Computed values

crystal  symmetry  system  method  remark  ⟨v$_F$⟩ [×10⁵ m/s]
Ti$_3$AuH$_3$  Pm$\bar{3}$n  r2SCAN lattice parameters and atomic positions  DFT-PBEsol  -  3.48
D8m W$_5$Si$_3$  -  r2SCAN lattice parameters and atomic positions  DFT-PBEsol  -  4.03
Sc$_2$Ir  Fd$\bar{3}$m  r2SCAN lattice parameters and atomic positions  r2SCAN + spin-orbit coupling  -  0.891
Ca$_5$Pt$_2$  C2/c  r2SCAN-relaxed structure, b < c < a  DFT-HSE06  -  4.91
LuPdGa$_2$  Cmcm  at the r2SCAN equilibrium geometry, lattice constants ordered a < c < b  r2SCAN + spin-orbit coupling  -  6.84
HfRh$_3$B  Pm$\bar{3}$m  r2SCAN lattice parameters and atomic positions  LAK  its Fermi surface is small, so slight doping could change this greatly; it has a gap, or nearly one, in some functional, so may be no metal  2.90
Pd3P  Pnma  r2SCAN structure, axes c < a < b  DFT-r2SCAN  -  5.19
MnP-type PdGe  Pnma  structure optimized with r2SCAN, axes chosen so that c > a > b  DFT-r2SCAN  -  8.24
Ta3Ga2  P4/mbm  r2SCAN structure  LAK  -  6.04
ScAuGe  P6$_3$mc  r2SCAN lattice parameters and atomic positions  r2SCAN + spin-orbit coupling  its Fermi surface is small, so slight doping could change this greatly  4.13
LaI  P63/mmc  r2SCAN structure  DFT-HSE06  the structure isn't fully relaxed; without dispersion, so weakly bound layers or chains may lie too far apart  5.88
Rb$_2$Au$_3$  Immm  crystal structure from r²SCAN, cell edges a, b, c in order of increasing length  LAK  -  10.2
Sr3In4Pb  Cmcm  r2SCAN structure, axes a < b < c  DFT-PBEsol  -  4.78
Pt5Al3  Pbam  r2SCAN structure, axes c < a < b  DFT-PBEsol  -  5.35
HfSiSe  P4/nmm  r2SCAN lattice parameters and atomic positions  DFT-r2SCAN  -  8.04
CaCu$_4$In  F$\bar{4}$3m  r2SCAN lattice parameters and atomic positions  LAK  -  6.14
A15 Mo$_3$Si  Pm$\bar{3}$n  r2SCAN lattice parameters and atomic positions  DFT-PBEsol  -  6.39
ScNiC2  P4/nmm  r2SCAN structure  LAK  -  4.17
Ti$_2$PbC MAX phase  -  r2SCAN lattice parameters and atomic positions  r2SCAN + spin-orbit coupling  -  4.89
Pt5ZnAs  P4/mmm  r2SCAN structure  DFT-r2SCAN  -  5.64
YNiAl  P$\bar{6}$2m  r2SCAN lattice parameters and atomic positions  DFT-HSE06  -  5.29
Ba$_5$Ga$_5$Pb  P$\bar{6}$m2  r2SCAN lattice parameters and atomic positions  DFT-r2SCAN  -  4.79
Al$_6$Re  Cmcm  structure optimized with r2SCAN, axes chosen so that c > a > b  DFT-PBEsol  -  5.67
HfSb  P2$_1$3  r2SCAN lattice parameters and atomic positions  DFT-r2SCAN  -  6.26
shandite-type Ni3Sn2S2  R-3m  r2SCAN structure  DFT-r2SCAN  -  4.54
LuCuSi  P6$_3$/mmc  r2SCAN lattice parameters and atomic positions  DFT-r2SCAN  -  5.23
Li$_5$In$_4$  P$\bar{3}$m1  r2SCAN lattice parameters and atomic positions  DFT-HSE06  -  11.0
Ir6Sn5B2  P-62m  r2SCAN structure  DFT-HSE06  -  7.10
Pd$_2$Al  Pnma  structure optimized with r2SCAN, axes chosen so that c > a > b  DFT-HSE06  -  7.82
hexagonal TaB$_2$  -  r2SCAN lattice parameters and atomic positions  LAK  -  10.3
LaTe$_3$  Cmcm  at the r2SCAN equilibrium geometry, lattice constants ordered a < c < b  DFT-PBEsol  without dispersion, so weakly bound layers or chains may lie too far apart  13.7
MgGa  I4$_1$/a  r2SCAN lattice parameters and atomic positions  DFT-HSE06  -  9.15